compound	space group	theory	cell volume per atom [A^3/atom]
Ni6TaZr5	Amm2, orthorhombic	DFT-r2SCAN	16.2